Simulation summary

ordered Cs0.5K0.5MgSb0.5As0.5 (Imm2) was studied in r²SCAN+SOC, where its harmonic average of the effective mass of holes over crystal directions equals 0.553 mₑ and its energy of mixing ΔE_mix (reference states: CsKMg2Sb2 and CsKMg2As2, both in space group P4mm) equals 9.308 meV/atom. Within hybrid DFT (HSE06), Co2RhAl (P4/mmm) is found to have a calculated electronic band gap of 0.00 eV. RbTlGeCl5Br (Imm2) was studied in rev-vdW-DF2, where its enthalpy of formation equals -1.31 eV atom⁻¹. TaPdGe (P-62m) was studied in hybrid DFT (HSE06), where its calculated electronic band gap equals 0.00 eV. Ga2AlNAs2 (Cm) was studied in DFT (PBEsol), where its minimum optical phonon frequency ω_min at the Γ point (imaginary modes negative) equals 77.19 cm-1. Within rev-vdW-DF2, CeSnO4 (P4/mmm) ((001) in-plane biaxial strain of -1.5%) is found to have an E_strained − E_unstrained of 7.043 meV/atom and a mean in-plane stress (negative in compression) of -6.017 GPa. Within DFT (PBEsol), V2CuC (R3m) is found to have an electrical resistivity at 300 K of 45.5 μΩ·cm. YClBr2 (C2/m) ((001) in-plane biaxial strain of +2.25%) was studied in r²SCAN+D3(BJ), where its calculated electronic band gap equals 4.46 eV. Within hybrid DFT (HSE06), CoNiO3 (R-3) is found to have a V/N of 8.7 Å³ per atom. Within OFR2, PtAl3 (P21/m) is found to have a DOS near E_F (about ±0.2 eV) of 0.313 states/eV per atom. Within DFT-LDA, TiOs (R-3m) is found to have a DOS near E_F (about ±0.4 eV) of 0.224 states/eV per atom. InGaZnO4 (R3m) (-1% biaxial strain in the (0001) plane) was studied in hybrid DFT (HSE06), where its calculated direct band gap equals 2.969 eV. As measured, unstrained InGaZnO4 (R-3m) has a band gap of 3.5 eV (single crystal). KSrTlCl6 (P312) was studied in DFT (PBEsol), where its Voigt–Reuss–Hill shear modulus equals 4.90 GPa, its Young's modulus E in the Hill approximation equals 13.05 GPa, its elastic tensor component C11 equals 26.59 GPa, its elastic tensor component C12 equals 16.56 GPa and its elastic tensor component C13 equals 9.02 GPa. Within hybrid DFT (HSE06), Mg3La3Zn2Al (P-62m) is found to have a minimum optical phonon frequency ω_min at the Γ point (imaginary modes negative) of 71.88 cm-1. Within hybrid DFT (HSE06), Rb2LuGaBr5Cl (P1) is found to have a maximum zone-centre phonon frequency ω_max of the modelled cell of 231.8 cm-1. Within DFT (r2SCAN), PbTi2SnO6 (Amm2) ((001) in-plane biaxial strain of +2.4%) is found to have a calculated direct band gap of 1.428 eV.